According to DFT-r2SCAN, monoclinic AuV$_{2}$ [#12] has an atomic volume of 14.6 A^3/atom.
According to DFT-r2SCAN, trigonal LiNaS$_{4}$Ta$_{2}$ [#164] has an atomic volume of 16.7 A^3/atom.